DFT results

crystal  symmetry  system  theory  calculated direct band gap [eV]
CdBe3F8  C2/m  -  HSE06@PBE  7.676
sodium hydride (NaH)  Fm-3m, #225  (001)-plane biaxial strain: +1%, cell clamped out of plane  SCAN  5.192